Simulation summary

| crystal | space group | method | remark | result |
|---|---|---|---|---|
| C13H10BrNO2 | P-1, triclinic | r2SCAN+rVV10 | - | nearest neighbours (H–O) 0.97 Å; nearest neighbours (C–H) 1.08 Å; nearest neighbours (C–N) 1.29 Å; nearest neighbours (C–O) 1.34 Å; nearest neighbours (C–C) 1.38 Å; nearest neighbours (C–Br) 1.90 Å |
| MgPd4GaAl2 | R-3m, rhombohedral | r2SCAN meta-GGA | - | electrons per atom (filled shells, Pd 4d) 9.4; band centre from the Fermi level (filled shells, Pd 4d) -3.83 eV; electrons per atom (filled shells, Ga 4s) 1.0; band centre from the Fermi level (filled shells, Ga 4s) -7.88 eV; electrons per atom (filled shells, Ga 4p) 2.3; band centre from the Fermi level (filled shells, Ga 4p) -4.29 eV |
| YNi4As2 | P4_2/mnm, tetragonal | r2SCAN meta-GGA | - | field gradient Vzz (As) 6.96 ×10²¹ V/m²; field gradient's asymmetry (As) 0.75; quadrupole coupling size (As) 52.4 MHz; highest NQR line (As) 28.6 MHz |
| C15H9I2N | P-1, triclinic | HSE06 hybrid DFT | - | calculated band gap 3.5 eV |
| La3MnN5 | I4/mcm, tetragonal | r2SCAN meta-GGA | metallic, and in good metals electrons carry most of the heat | bulk over shear modulus 2.03; longitudinal sound speed 5.78 km/s; transverse sound speed 3.15 km/s; mean sound speed 3.51 km/s; Debye temperature 427 K; minimum lattice thermal conductivity 1.1 W/(m K) |
| Pd2PuO6 | P-31m | r2SCAN meta-GGA | - | energy above hull 15 meV/atom; cohesive energy 4.64 eV/atom; density 8.36 g/cm³; formation energy with spin-orbit coupling -1.502 eV/atom |
| Y5Ag2Te | I4/mcm, tetragonal | r2SCAN meta-GGA | - | formation energy -0.5 eV per atom |
| CoHf3Se6 | R-3, rhombohedral | r2SCAN meta-GGA | - | field gradient Vzz (Co) 1.19 ×10²¹ V/m²; field gradient's asymmetry (Co) 0.06; quadrupole coupling size (Co) 12.0 MHz; highest NQR line (Co) 2.58 MHz; field gradient Vzz (Se) 5.95 ×10²¹ V/m²; field gradient's asymmetry (Se) 0.31 |
| Sr3FeTc2O9 | P-3m1, trigonal | r2SCAN+U | - | volume 12 Å³ per atom |
| LiRuGa2 | Fm-3m, cubic | r2SCAN meta-GGA | - | elastic constant (C11) 151 GPa; elastic constant (C12) 123 GPa; elastic constant (C44) 97.5 GPa |
| hilgardite-type Ca2B5O9Br | - | r2SCAN meta-GGA | - | elastic constant (C44) 62.4 GPa; elastic constant (C55) 53.3 GPa; elastic constant (C66) 24.1 GPa |
| Mg3Rh2PdIn3 | P-62m, hexagonal | r2SCAN meta-GGA | - | nearest neighbours (Mg–Pd) 2.66 Å; nearest neighbours (Mg–Rh) 2.76 Å; nearest neighbours (Rh–In) 2.85 Å |
| Pd2CuGa6 | P-3m1 | r2SCAN meta-GGA | - | formation energy -0.3 eV per atom |
| La2IrAgAl | P2_1/m, monoclinic | r2SCAN meta-GGA | - | mean Bader charge (La) 1.35 e; mean Bader charge (Ir) -2.10 e; mean Bader charge (Ag) -1.53 e; mean Bader charge (Al) 0.92 e |
| YbV4O8 | P21/c | r2SCAN+U | - | electrons per atom (filled shells, Yb 5d) 1.0; band centre from the Fermi level (filled shells, Yb 5d) -5.17 eV; electrons per atom (filled shells, Yb 4f) 13.3; band centre from the Fermi level (filled shells, Yb 4f) -1.46 eV; electrons per atom (filled shells, V 3d) 3.1; band centre from the Fermi level (filled shells, V 3d) -3.03 eV |
| Ti3Rh2Au3 | P-62m, hexagonal | r2SCAN meta-GGA | - | formation energy -0.6 eV per atom |